Calculated properties

At the r²SCAN+rVV10//rev-vdW-DF2 level, solid C12H27S3Sb (SMILES CC(C)(C)[S][Sb]([S]C(C)(C)C)[S]C(C)(C)C) (molecular crystal, space group P63, 2 formula units per primitive cell, an ordered model of a disordered crystal) (remark: the same calculation in rev-vdW-DF2 missed its lab check on differences between like compounds; melting and decomposition are ignored) shows a log10 of the vapor pressure in Pa at 25 °C of -3.4, a log10 of the vapor pressure in Pa at 100 °C of 0.8, a log10 of the vapor pressure in Pa at 150 °C of 2.8, a log10 of the vapor pressure in Pa at 200 °C of 4.3 and a sublimation temperature at 1 Torr vapor pressure of 405 K.
At the r²SCAN-D4//rev-vdW-DF2 level, solid Cr(C7H8)(C7H5N) (C7H8 has SMILES Cc1ccccc1, C7H5N has SMILES N#Cc1ccccc1) (molecular crystal of Pbca symmetry, primitive cell containing 8 formula units) (remark: the same calculation in rev-vdW-DF2 missed its lab check on differences between like compounds; melting and decomposition are ignored; this method overstates metal-organics' vapor pressures, on average over tenfold) shows a log10 of the vapor pressure in Pa at 25 °C of -1.5, a log10 of the vapor pressure in Pa at 75 °C of 1.0, a log10 of the vapor pressure in Pa at 125 °C of 2.8, a log10 of the vapor pressure in Pa at 175 °C of 4.2 and a sublimation temperature at 1 Torr vapor pressure of 378 K.
According to PBE0-D4//rev-vdW-DF2, bulk crystalline indium acetylacetonate [In(acac)3] (molecular crystal, sp. gr. P21/c, Z(primitive) = 4, assumed isotypic with the Cr analogue) (remark: the same calculation in rev-vdW-DF2 missed its lab check on differences between like compounds; melting and decomposition are ignored; this method overstates metal-organics' vapor pressures, on average over tenfold; a very soft mode may overstate the entropy and pressure) has a log10 of the vapor pressure in Pa at 25 °C of -1.1, a log10 of the vapor pressure in Pa at 75 °C of 2.0, a log10 of the vapor pressure in Pa at 125 °C of 4.4 and a log10 of the vapor pressure in Pa at 175 °C of 6.1.